Ge2SiS6 in Ibam by DFT-r2SCAN -> first-order pressure coefficient of the electronic gap 54.0 meV/GPa, calculated band gap volume deformation potential -1.55 eV, bulk modulus (K) 28.7 GPa
AlVF5 in Immm by r2SCAN+U -> first-order pressure coefficient of the electronic gap 1.4 meV/GPa, calculated band gap volume deformation potential -0.15 eV, calculated slope of the minimum direct gap vs. ln(V/V_0) 0.02 eV, relative change in magnetic moment per unit volumetric strain, (dM/M)/(dV/V) 0.01, bulk modulus (K) 110 GPa
SrCoF4 in I4_1/a by r2SCAN+U -> first-order pressure coefficient of the electronic gap 25.5 meV/GPa, calculated band gap volume deformation potential -1.49 eV, calculated slope of the minimum direct gap vs. ln(V/V_0) -1.30 eV, relative change in magnetic moment per unit volumetric strain, (dM/M)/(dV/V) 0.06, bulk modulus (K) 58.3 GPa
monoclinic Ba2TiO4 by DFT-r2SCAN -> first-order pressure coefficient of the electronic gap 31.2 meV/GPa, calculated band gap volume deformation potential -2.16 eV, calculated slope of the minimum direct gap vs. ln(V/V_0) -2.98 eV, bulk modulus (K) 69.3 GPa
K2BeF4 in Pnma by DFT-r2SCAN -> first-order pressure coefficient of the electronic gap 182 meV/GPa, calculated band gap volume deformation potential -6.46 eV, calculated slope of the minimum direct gap vs. ln(V/V_0) -6.46 eV, bulk modulus (K) 35.5 GPa
C2H9GeNO in Pnma by r2SCAN+rVV10 -> first-order pressure coefficient of the electronic gap -3.3 meV/GPa, calculated band gap volume deformation potential 0.03 eV, calculated slope of the minimum direct gap vs. ln(V/V_0) -0.03 eV, bulk modulus (K) 8.5 GPa
SrCaCr2O8 in I-4m2 by DFT-r2SCAN -> first-order pressure coefficient of the electronic gap -8.0 meV/GPa, calculated band gap volume deformation potential 0.56 eV, calculated slope of the minimum direct gap vs. ln(V/V_0) 0.56 eV, bulk modulus (K) 70.4 GPa
Rb2CuCl7 in I4/mmm by r2SCAN+rVV10 -> first-order pressure coefficient of the electronic gap -28.6 meV/GPa, calculated band gap volume deformation potential 0.55 eV, calculated slope of the minimum direct gap vs. ln(V/V_0) 0.59 eV, bulk modulus (K) 19.3 GPa